First-principles data

Q: What does WC give for Rb4IF3 (Pm-3m, no. 221) (remark: doubtful: it includes the strain energy of another functional's geometry)?
A: The ΔH_mix relative to RbI (Fm-3m) and RbF (Fm-3m) is 255.6 meV per atom.